First-principles data

| formula | system | functional | remark | QCC C_Q for Zn-67 [MHz] |
|---|---|---|---|---|
| Ga-Zn-O in the amorphous phase (Ga:Zn at. ratio 1:5) | Zn atom (bonded to 4 O; 2.33 Å from the defect) at interstitial H (charge -1; as a hydroxyl; nearest metals Zn at 2.3 Å, Zn at 2.4 Å, Zn at 2.5 Å, Ga at 2.5 Å and Zn at 2.7 Å) | LAK on r2SCAN geometries | such values missed their lab check; a learned potential made the glass; metals trap two of the electrons, and in HSE06 such forms are almost never as stable as charge +1; includes a lasting rearrangement of the glass | 15.8 |